DFT results

- tetragonal Al3ZnCo2(101) surface in P4/mmm, tetragonal, 10.9 Å slab: HSE magnetic moment per atom 0.33 μ_B/atom